First-principles data

When Pm-3m PrHg(111) on P63/mmc MoTe2(0001) is calculated with r2SCAN+rVV10 with HSE06 band edges (remark: this method failed a lab check: a barrier's change between two metals on one substrate; 4f levels left out), the n-type barrier height is 0.29 eV and the p-type barrier height is 0.92 eV.
We ran r2SCAN+rVV10 with HSE06 band edges on Pm-3m ScPd3(100) on P-4m2 AlInAs2(100) [zincblende (110)] (remark: this method failed a lab check: a barrier's change between two metals on one substrate) and found that its n-type barrier height is 0.63 eV and its p-type barrier height is 0.77 eV.
We ran r2SCAN with HSE06 band edges on the Er5Ga3/GaN(0001) interface (remark: this method failed its lab check; 4f levels left out) and found that its n-type barrier height is 0.40 eV and its p-type barrier height is 2.76 eV.
We ran r2SCAN+rVV10 with HSE06 band edges on Pnma Ir3Si4(100) on P63mc InN(10-10) (remark: this method failed a lab check: a barrier's change between two metals on one substrate) and found that its n-type barrier height is -0.78 eV and its p-type barrier height is 1.46 eV.
We ran r2SCAN with HSE06 band edges on the Sc5Si3/Si(100) interface, with segregated Ir (remark: this method failed its lab check) and found that its n-type barrier height is 0.25 eV and its p-type barrier height is 0.86 eV.
When tetragonal HfH2(101)/monoclinic In2Ge2O7(111) is calculated with r2SCAN+rVV10 with HSE06 band edges (remark: this method failed a lab check: a barrier's change between two metals on one substrate), the n-type barrier height is 0.06 eV and the p-type barrier height is 3.81 eV.
We ran r2SCAN+rVV10 with HSE06 band edges on tetragonal BaNb4O6(001)/tetragonal InGaAs2(001) [zincblende (100)] (remark: this method failed a lab check: a barrier's change between two metals on one substrate) and found that its n-type barrier height is -0.19 eV and its p-type barrier height is 0.75 eV.
When the Gd/InAs(100) interface is calculated with r2SCAN with HSE06 band edges (remark: this method failed a lab check: a barrier's change between two contacts on one III–V crystal; this method failed a lab check: a barrier's change between two nitrides or other such compounds on Si or Ge; 4f levels left out), the n-type barrier height is -0.67 eV and the p-type barrier height is 0.92 eV.
We ran r2SCAN with HSE06 band edges on the ZrSi2/Si(110) interface, with segregated Pd (remark: this method failed its lab check) and found that its n-type barrier height is 0.49 eV and its p-type barrier height is 0.63 eV.
We ran r2SCAN with HSE06 band edges on the TiSi/Si(100) interface, with segregated N (remark: this method failed its lab check) and found that its n-type barrier height is 0.44 eV and its p-type barrier height is 0.68 eV.
When C15 YPt2(110)/cubic Ar(110) is calculated with r2SCAN+rVV10 with HSE06 band edges (remark: this method failed a lab check: a barrier's change between two metals on one substrate), the n-type barrier height is 3.21 eV and the p-type barrier height is 7.21 eV.
When orthorhombic AuSn4(001)/tetragonal BaAu2O4(101) is calculated with r2SCAN+rVV10 with HSE06 band edges (remark: this method failed a lab check: a barrier's change between two metals on one substrate), the n-type barrier height is 0.64 eV and the p-type barrier height is 2.37 eV.
When the TiNi3/AlGaN2(0001) interface is calculated with r2SCAN with HSE06 band edges (remark: this method failed its lab check), the n-type barrier height is 2.36 eV and the p-type barrier height is 1.82 eV.
When the Zr/β-Ga2O3(100) interface is calculated with r2SCAN with HSE06 band edges (remark: this method failed its lab check), the n-type barrier height is 0.15 eV and the p-type barrier height is 4.03 eV.
We ran r2SCAN+rVV10 with HSE06 band edges on Fd-3m Pd13Te3(100) on F-43m YNiBi(100) (remark: this method failed a lab check: a barrier's change between two metals on one substrate) and found that its n-type barrier height is 0.20 eV and its p-type barrier height is 0.02 eV.
When the 1L h-BN/Au(100) interface is calculated with r2SCAN+rVV10 with HSE06 band edges, the n-type barrier height is 3.285 eV and the p-type barrier height is 2.336 eV.
When I4/mcm V5Si3(101) on P-31m PbSb2O6(11-20) is calculated with r2SCAN+rVV10 with HSE06 band edges (remark: this method failed a lab check: a barrier's change between two metals on one substrate), the n-type barrier height is 0.49 eV and the p-type barrier height is 2.73 eV.
When hexagonal Zr(10-10)/trigonal Li2ZrF6(10-11) is calculated with r2SCAN+rVV10 with HSE06 band edges (remark: this method failed a lab check: a barrier's change between two metals on one substrate), the n-type barrier height is 0.87 eV and the p-type barrier height is 8.11 eV.
We ran r2SCAN with HSE06 band edges on the ErSi/Si(100) interface (remark: this method failed its lab check; 4f levels left out) and found that its n-type barrier height is 0.43 eV and its p-type barrier height is 0.69 eV. Experimentally, ErSi on Si has a Schottky barrier for electrons of 0.28 eV (film, to inversion layer on p-type Si) and a Schottky barrier for holes of 0.84 eV (p-type substrate).
When the Y3Si5/Si(100) interface, with segregated La is calculated with r2SCAN with HSE06 band edges (remark: this method failed its lab check), the n-type barrier height is 0.19 eV and the p-type barrier height is 0.93 eV.
We ran r2SCAN+rVV10 with HSE06 band edges on cubic TiW(111) [bcc (111)]/trigonal ZrSe2(0001) (remark: this method failed a lab check: a barrier's change between two metals on one substrate) and found that its n-type barrier height is 0.13 eV and its p-type barrier height is 0.71 eV.
We ran r2SCAN with HSE06 band edges on the Ni3Ga/ZnSe(001) interface (remark: this method failed its lab check) and found that its n-type barrier height is 1.24 eV and its p-type barrier height is 1.05 eV.
When cubic CoSi(111)/hexagonal SrTa4O11(11-20) is calculated with r2SCAN+rVV10 with HSE06 band edges (remark: this method failed a lab check: a barrier's change between two metals on one substrate), the n-type barrier height is 1.17 eV and the p-type barrier height is 3.75 eV.
When the wurtzite-type GaN(11−20)/Ru(0001) interface is calculated with r2SCAN+rVV10 with HSE06 band edges, the n-type barrier height is 1.25 eV. Measurements on Ru on GaN find a Schottky barrier for electrons of 1.04 eV (n-type, Pt/Ru bilayer contact, C-V).
We ran r2SCAN+rVV10 with HSE06 band edges on the olivine-type BeAl2O4(100)/Al3Sc(111) interface and found that its n-type barrier height is 3.46 eV.
When R-3m Y2C(0001) on F-43m ZnTe(110) is calculated with r2SCAN+rVV10 with HSE06 band edges (remark: this method failed a lab check: a barrier's change between two metals on one substrate), the n-type barrier height is 1.02 eV and the p-type barrier height is 1.02 eV.
When the TaGe2/diamond(111) interface is calculated with r2SCAN with HSE06 band edges (remark: this method failed its lab check), the n-type barrier height is 3.99 eV and the p-type barrier height is 1.31 eV.
We ran r2SCAN+rVV10 with HSE06 band edges on tetragonal MoO2(100)/orthorhombic Si2CN4(100) (remark: this method failed a lab check: a barrier's change between two metals on one substrate) and found that its n-type barrier height is 3.86 eV and its p-type barrier height is 1.90 eV.
We ran r2SCAN+rVV10 with HSE06 band edges on monolayer SnSe on 1T-TaS2 (remark: this method failed a lab check: a barrier's change between two contacts, against spectra) and found that its n-type barrier height is 1.453 eV and its p-type barrier height is 0.092 eV.
When Y3Si5 on Si(110), with segregated Ba is calculated with r2SCAN with HSE06 band edges (remark: this method failed its lab check), the n-type barrier height is 0.48 eV and the p-type barrier height is 0.64 eV.
When the 1L phosphorene/Pd(111) interface is calculated with r2SCAN+rVV10 with HSE06 band edges (remark: this method failed a lab check: a barrier's change between two contacts, against spectra), the n-type barrier height is 0.489 eV and the p-type barrier height is 1.028 eV.
When the TaV2/3C-SiC(110) interface is calculated with r2SCAN with HSE06 band edges (remark: this method failed its lab check), the n-type barrier height is -0.09 eV and the p-type barrier height is 2.31 eV.